Calculations on the aqueous conversion of [Fe(NH2OH)2(H2O)4]²⁺ (octahedral, quintet, ligand bound by 1 O on N and 1 amine N, protonated at O on N and amine N) to [Fe(NH2OH)2(H2O)4]²⁺ (octahedral, quintet, ligand bound by 2 O on N, protonated at amine N ×2) (ligand, in any protonation state: hydroxylamine) with PBE0-D3(BJ)/SMD//B3LYP-D4 with no outer waters (remark: not checked against measurements) yield a standard Gibbs energy difference (products − reactants) at 25 °C of 13.5 kJ/mol. With r2SCAN-D4/SMD//B3LYP-D4 with no outer waters, we obtain for the aqueous conversion of [Hf(C9H6NO)(OH)(H2O)5]²⁺ (dodecahedral, singlet, ligand bound by 1 phenolic O and 1 ring N) to [Hf(C9H7NO)(OH)2(H2O)3]²⁺ (octahedral, singlet, ligand bound by 1 phenolic O, protonated at ring N) (balanced by liquid water; ligand, in any protonation state: 8-hydroxyquinolinate) (remark: not checked against measurements) a standard Gibbs energy difference (products − reactants) at 25 °C of -6.3 kJ/mol. With ωB97M-V/SMD//B3LYP-D4 with no outer waters, we obtain for the aqueous conversion of [Sc(C2H5O7P2)(H2O)4] (pentagonal bipyramidal, singlet, ligand bound by 3 phosphoryl O, protonated at alcohol O and phosphoryl O) to [Sc(C2H5O7P2)(H2O)6] (square antiprismatic, singlet, ligand bound by 2 phosphoryl O, protonated at alcohol O and phosphoryl O) (balanced by liquid water; ligand, in any protonation state: 1-hydroxyethane-1,1-diphosphonate) (remark: not checked against measurements) a standard Gibbs energy difference (products − reactants) at 25 °C of 20.0 kJ/mol. With ωB97M-V/SMD//B3LYP-D4 with no outer waters, we obtain for the aqueous conversion of [Fe(C2H8N2)2(H2O)2]²⁺ (octahedral, quintet, ligand bound by 4 amine N) to [Fe(C2H8N2)2(H2O)]²⁺ (trigonal bipyramidal, quintet, ligand bound by 4 amine N) (balanced by liquid water; ligand, in any protonation state: ethylenediamine) (remark: not checked against measurements) a standard Gibbs energy difference (products − reactants) at 25 °C of 13.2 kJ/mol. Calculations on the aqueous conversion of [SiO2(C6H5O3)(OH)]²⁻ (tetrahedral, singlet, ligand bound by 1 phenolic O) to [Si(C6H5O3)(OH)5]²⁻ (octahedral, singlet, ligand bound by 1 phenolic O) (balanced by liquid water; ligand, in any protonation state: maltolate) with ωB97M-V/SMD//B3LYP-D4 with no outer waters (remark: not checked against measurements) yield a standard Gibbs energy difference (products − reactants) at 25 °C of 23.4 kJ/mol. With PBE0-D3(BJ)/SMD//B3LYP-D4 with no outer waters, we obtain for the aqueous conversion of [Ce(C2H6O2)(H2O)6]³⁺ (distorted square antiprismatic, doublet, ligand bound by 2 alcohol OH, protonated at coordinated alcohol O ×2) to [Ce(C2H6O2)(H2O)8]³⁺ (tricapped trigonal prismatic, doublet, ligand bound by 1 alcohol OH, protonated at alcohol O and coordinated alcohol O) (balanced by liquid water; ligand, in any protonation state: ethylene glycol) (remark: not checked against measurements) a standard Gibbs energy difference (products − reactants) at 25 °C of 5.7 kJ/mol. With PBE0-D3(BJ)/SMD//B3LYP-D4 with no outer waters, we obtain for the aqueous conversion of [Fe(C3H2O4)(OH)(H2O)2]⁻ (trigonal bipyramidal, quintet, ligand bound by 2 carboxyl O) to [Fe(C3H2O4)(OH)(H2O)3]⁻ (trigonal bipyramidal, quintet, ligand bound by 1 carboxyl O) (balanced by liquid water; ligand, in any protonation state: malonate) (remark: not checked against measurements) a standard Gibbs energy difference (products − reactants) at 25 °C of 27.5 kJ/mol. Calculations on the aqueous conversion of [Mo(C4H4O6)(H2O)3]⁺ (octahedral, quartet, ligand bound by 1 alcohol OH and 2 carboxyl O, protonated at alcohol O and coordinated alcohol O) to [Mo(C4H5O6)(OH)(H2O)4]⁺ (octahedral, quartet, ligand bound by 1 carboxyl O, protonated at alcohol O ×2 and carboxyl O) (balanced by liquid water; ligand, in any protonation state: L-tartrate) with ωB97M-V/SMD//B3LYP-D4 with no outer waters (remark: not checked against measurements) yield a standard Gibbs energy difference (products − reactants) at 25 °C of 29.6 kJ/mol. Calculations on the aqueous conversion of [ScF3(OH)(H2O)2]⁻ (distorted octahedral, singlet) to [ScF3(OH)(H2O)]⁻ (trigonal bipyramidal, singlet) (equation balanced using liquid H2O) with LC-ωPBE-D3(BJ)/SMD//B3LYP-D4 with no outer waters (remark: not checked against measurements) yield a standard Gibbs energy difference (products − reactants) at 25 °C of 1.2 kJ/mol. Calculations on the aqueous conversion of [Ga(C9H6NO)(H2O)4]²⁺ (octahedral, singlet, ligand bound by 1 phenolic O and 1 ring N) to [Ga(C9H7NO)(OH)(H2O)4]²⁺ (octahedral, singlet, ligand bound by 1 phenolic O, protonated at ring N) (balanced by liquid water; ligand, in any protonation state: 8-hydroxyquinolinate) with PBE0-D3(BJ)/SMD//B3LYP-D4 with no outer waters (remark: not checked against measurements) yield a standard Gibbs energy difference (products − reactants) at 25 °C of 24.6 kJ/mol. Calculations on the aqueous conversion of [Mo(C2H4NO2)(OH)3(H2O)] (distorted octahedral, triplet, ligand bound by 1 amine N and 1 carboxyl O) to [MoO(C2H4NO2)(OH)(H2O)] (trigonal bipyramidal, singlet, ligand bound by 1 amine N and 1 carboxyl O) (balanced by liquid water; ligand, in any protonation state: glycinate) with LC-ωPBE-D3(BJ)/SMD//B3LYP-D4 with no outer waters (remark: not checked against measurements) yield a standard Gibbs energy difference (products − reactants) at 25 °C of 22.1 kJ/mol. Calculations on the aqueous conversion of [CeO(C2H5NO2)(H2O)5]²⁺ (pentagonal bipyramidal, singlet, ligand bound by 1 carboxyl O, protonated at amine N) to [Ce(C2H5NO2)(OH)2(H2O)4]²⁺ (dodecahedral, singlet, ligand bound by 2 carboxyl O, protonated at amine N) (balanced by liquid water; ligand, in any protonation state: glycinate) with r2SCAN-D4/SMD//B3LYP-D4 with no outer waters (remark: not checked against measurements) yield a standard Gibbs energy difference (products − reactants) at 25 °C of -12.8 kJ/mol. Calculations on the aqueous conversion of [Ce(SO3)(H2O)7]⁺ (capped square antiprismatic, doublet, ligand bound by 2 O) to [Ce(SO3)(H2O)6]⁺ (dodecahedral, doublet, ligand bound by 2 O) (balanced by liquid water; ligand, in any protonation state: sulfite) with LC-ωPBE-D3(BJ)/SMD//B3LYP-D4 with no outer waters (remark: not checked against measurements) yield a standard Gibbs energy difference (products − reactants) at 25 °C of -4.6 kJ/mol. With LC-ωPBE-D3(BJ)/SMD//B3LYP-D4 with no outer waters, we obtain for the aqueous conversion of [Mn(C4H4O6)(H2O)4]⁺ (octahedral, quintet, ligand bound by 1 alcohol O and 1 carboxyl O, protonated at alcohol O and carboxyl O) to [Mn(C4H5O6)(OH)(H2O)4]⁺ (octahedral, quintet, ligand bound by 1 carboxyl O, protonated at alcohol O ×2 and carboxyl O) (balanced by liquid water; ligand, in any protonation state: L-tartrate) (remark: not checked against measurements) a standard Gibbs energy difference (products − reactants) at 25 °C of 32.4 kJ/mol. Calculations on the aqueous conversion of [CoBr2(H2O)4] (octahedral, quartet) to [CoBr2(H2O)2] (tetrahedral, quartet) (balanced by liquid water) with LC-ωPBE-D3(BJ)/SMD//B3LYP-D4 with no outer waters (remark: not checked against measurements) yield a standard Gibbs energy difference (products − reactants) at 25 °C of -11.7 kJ/mol. Calculations on the aqueous conversion of [Co(C2H4NO2)3]⁻ (octahedral, quartet, ligand bound by 3 amine N and 3 carboxyl O) to [Co(C2H4NO2)3]⁻ (square pyramidal, doublet, ligand bound by 3 amine N and 2 carboxyl O) (ligand, in any protonation state: glycinate) with LC-ωPBE-D3(BJ)/SMD//B3LYP-D4 with no outer waters (remark: not checked against measurements) yield a standard Gibbs energy difference (products − reactants) at 25 °C of 49.2 kJ/mol.